Calculated properties

Calculations on Ge-site-doped SiGe (F-43m) with 7.3×10²⁰ Ga atoms per cm³ (3.12% of that sublattice) (ordered alloy, periodically repeated neutral dopants, lattice constants fixed at the undoped r2SCAN values, no SOC) with HSE06 on r2SCAN geometries (remark: not checked against measurements) yield a Fermi level below the valence band edge (undoped host with as many holes in jellium) of 0.295 eV.
With DFT-r2SCAN, we obtain for As-site-doped GaAs (F-43m) with 3.4×10²⁰ Ge atoms per cm³ (1.56% of that sublattice) (non-SOC calculation, ordered array of neutral impurities, host at its undoped r2SCAN lattice constants) (remark: not checked against measurements) a Fermi level below the valence band edge (undoped host with as many holes in jellium) of 0.143 eV.
Calculations on SiGe (F-43m) with Al on 6.25% of the Ge sites (1.5×10²¹ cm⁻³) (ordered alloy, periodic array of neutral dopants, at the undoped r2SCAN lattice, no spin-orbit coupling) with TASK on r2SCAN geometries (remark: not checked against measurements) yield a Fermi level below the valence band edge (undoped host with as many holes in rigid bands) of 0.501 eV and a density of states at the Fermi level (undoped host with as many holes in rigid bands) of 5e+21 per eV per cm³.
Calculations on the Fd-3m silicon host with thallium impurities at 3.12% occupancy of the Si site (1.5×10²¹ cm⁻³) (non-SOC calculation, ordered array of neutral impurities, host at its undoped r2SCAN lattice constants) with HSE06 on r2SCAN geometries (remark: not checked against measurements) yield a Fermi level below the valence band edge (undoped host with as many holes in jellium) of 0.397 eV.
With TASK on r2SCAN geometries, we obtain for Al-doped 3C-SiC (F-43m, 4.5×10²⁰ cm⁻³, 0.926% of Si sites substituted) (non-SOC calculation, ordered array of neutral impurities, host at its undoped r2SCAN lattice constants) (remark: not checked against measurements) a Fermi level below the valence band edge (undoped host with as many holes in rigid bands) of 0.068 eV and a density of states at the Fermi level (undoped host with as many holes in rigid bands) of 9.1e+21 per eV per cm³.
With DFT-r2SCAN, we obtain for Ga-doped 3C-SiC (F-43m) with 6.25% of the Si sites substituted (3.0×10²¹ cm⁻³) (non-SOC calculation, ordered array of neutral impurities, host at its undoped r2SCAN lattice constants) (remark: not checked against measurements) a Fermi level below the valence band edge (undoped host with as many holes in jellium) of 0.261 eV.
Calculations on Ga-site-doped GaAs (F-43m) with 8.1×10²⁰ Cd atoms per cm³ (3.7% of that sublattice) (non-SOC calculation, ordered array of neutral impurities, host at its undoped r2SCAN lattice constants) with LAK on r2SCAN geometries (remark: not checked against measurements) yield a Fermi level below the valence band edge (undoped host with as many holes in rigid bands) of 0.247 eV and a density of states at the Fermi level (undoped host with as many holes in rigid bands) of 5.2e+21 per eV per cm³.
With DFT-r2SCAN, we obtain for SiGe (F-43m) with Ga on 6.25% of the Si sites (1.5×10²¹ cm⁻³) (ordered alloy, periodic array of neutral dopants, at the undoped r2SCAN lattice, no spin-orbit coupling) (remark: not checked against measurements) a Fermi level below the valence band edge (undoped host with as many holes in rigid bands) of 0.451 eV and a density of states at the Fermi level (undoped host with as many holes in rigid bands) of 5.5e+21 per eV per cm³.
Calculations on 2H-WS2 (P63/mmc) substitutionally doped with niobium to 7.7×10²⁰ cm⁻³ (4.17% of the tungsten sites) (bulk layered structure, periodically repeated neutral impurities, r2SCAN+rVV10 lattice of the pure host, spin-orbit coupling not included) with HSE06 on r2SCAN+rVV10 geometries (remark: not checked against measurements) yield a Fermi level below the valence band edge of 0.448 eV and a Fermi level below the conduction band edge of 1.937 eV.
With LAK on r2SCAN geometries, we obtain for InAs (F-43m) with Cd on 1.56% of the In sites (2.8×10²⁰ cm⁻³) (periodic array of neutral dopants, at the undoped r2SCAN+rVV10 lattice, no spin-orbit coupling) (remark: not checked against measurements) a Fermi level below the valence band edge (undoped host with as many holes in jellium) of 0.111 eV.
Calculations on InP (F-43m) with C on 6.25% of the P sites (1.2×10²¹ cm⁻³) (periodic array of neutral dopants, at the undoped r2SCAN+rVV10 lattice, no spin-orbit coupling) with DFT-r2SCAN (remark: not checked against measurements) yield a Fermi level below the valence band edge (undoped host with as many holes in jellium) of 0.271 eV.
With HSE06 on r2SCAN geometries, we obtain for the Fd-3m silicon host with boron impurities at 3.12% occupancy of the Si site (1.5×10²¹ cm⁻³) (non-SOC calculation, ordered array of neutral impurities, host at its undoped r2SCAN lattice constants) (remark: not checked against measurements) a Fermi level below the valence band edge (undoped host with as many holes in jellium) of 0.397 eV.